DFT results

| formula | space group | case | theory | remark | electron effective mass m* [m_e] | experimental value |
|---|---|---|---|---|---|---|
| AgCuSc2O4 | C2/m | - | WC | - | 0.63 | - |
| SnIrTiLi | F-43m | - | GGA-PBEsol | - | 0.87 | - |
| C2H6S6 | P21/c | - | HSE06+D3(BJ) | - | 2.47 | - |
| NaAg3HfTe4 | P-43m | - | HSE | - | 1.03 | - |
| MgTiO3 | R32 | R32 order with 12% unlike pairs | r²SCAN | doubtful | 3.55 | - |
| Al7PAs6 | R3m | - | r²SCAN | - | 0.32 | - |
| chalcopyrite ZnGeP2 | - | - | r²SCAN | - | 0.36 | - |
| LuHf2NbO8 | I-4m2 | - | LMBJ | - | 1.50 | - |
| TiSHI | R3m | - | TASK | - | 1.37 | - |
| Bi2Cd3S2Cl8 | C2/m | - | r2SCAN+D4 | - | 0.80 | - |
| Pb3Be3S2Se4 | Cm | - | GGA-PBEsol | doubtful | 0.76 | - |
| Cu3Y3SeS5 | P31m | - | r2SCAN+D3(BJ) | - | 0.85 | - |
| Ca2SiTe4 | P21/m | - | TM | doubtful | 0.42 | - |
| Li3PO4 | Pnma | - | r²SCAN | - | 0.62 | - |
| PdSeBr | C2/m | - | rev-vdW-DF2 | - | 0.45 | - |
| C14H4S12 | P-1 | +1.2% isotropic strain within the (010) plane | r2SCAN+D3(BJ)-ATM | - | 2.62 | - |
| ScAgSe2 | P3m1 | fixed AgAlSe2 cell | MVS | - | 0.65 | - |
| Ti2ScLiO6 | R3 | - | GGA-PBEsol | - | 1.63 | - |
| Rb2SiH6 | Fm-3m | - | r²SCAN | - | 0.45 | - |
| ZrLiCsF6 | P312 | +1.5% isotropic strain within the (0001) plane | HSE | doubtful | 1.52 | - |
| C14H12F4Br2N2 | P21/c | - | r2SCAN-L | doubtful: the result may owe much to the strain of another method's geometry | 5.25 | - |
| C4H4N8O2 | P21/c | -2.4% uniaxial strain along [001] | rVV10 | - | 4.17 | - |
| KGeO2H | Cmcm | - | r²SCAN | - | 2.27 | - |
| Na2AuGaF6 | C2/m | -1% biaxial strain in the (100) plane | GGA-PBEsol | - | 0.83 | - |
| BeCd3Te3S | R3m | - | LDA | - | 0.10 | - |
| PbAuSeF | P4/nmm | fixed AgPbSeF cell | GGA-PBEsol | doubtful | 0.32 | - |
| ZnAg2Hf2F14 | C2/m | - | r²SCAN | - | 1.68 | - |
| Rb2TiClBr5 | I4mm | - | HSE | doubtful | 2.10 | - |
| VNa2CsO4 | I-42m | - | HSE | - | 1.58 | - |
| Ga2SrBaF10 | C2 | - | EV93 | - | 0.60 | - |
| MoSe2 | P-6m2 | at p = 4 GPa | r2SCAN+D3(BJ) | - | 0.52 | MoSe2 (P63/mmc): electron mass = 0.8 m_e (monolayer) |
| ZrAl2BaO6 | P21/c | - | GGA-PBEsol | - | 0.48 | - |